Simulation summary

We ran r2SCAN-L on Ag₂GeTe₂S (#36) and found that its theoretical band-gap energy is 0.16 eV.
We ran r2SCAN+SOC on VIr (#63) and found that its theoretical band-gap energy is 0.00 eV.